Calculated properties

compound  space group  functional  remark  hole mass (harmonic mean over directions) [m_e]
Cd3Br4Cl2  #2  DFT (LDA)  doubtful  1.028